wurtzite aluminum nitride, Al monovacancy next to a Sc atom occupying an Al lattice site, charge -3, atom: N with 3 Al at 1.78 to 2.32 Å and 1 Sc at 1.94 Å, 1.9 Å from the defect
functional: r2SCAN
net Bader charge on N in the ground state: -2.15 e
N Bader charge variation ΔQ with respect to the perfect lattice: 0.25 e

hydroxyl-covered monoclinic HfO2(-111) with OH densities of 2.3 nm⁻² (terminal) and 2.3 nm⁻² (bridging), N atom (bonded to 2 C and Si, and to Hf of the surface) of intact adsorbed SiH3(NEt2), coverage 0.76 × 10¹⁴ cm⁻²
functional: r²SCAN on r²SCAN+rVV10 geometries
N Bader charge (ground state): -1.45 e
q_Bader(N) with the core hole (hole charge included): -1.29 e
Bader electron gain ΔN of the adsorbate in response to core ionization (overestimates the transferred charge): 0.22

wurtzite gallium nitride, In atom occupying a Ga lattice site next to a F atom occupying a N lattice site, charge 0, atom: N with 3 Ga at 1.90 to 1.92 Å and 1 In at 2.18 Å, 2.2 Å from the defect
functional: r2SCAN
net Bader charge on N in the ground state: -1.61 e
N Bader charge variation ΔQ with respect to the perfect lattice: 0.00 e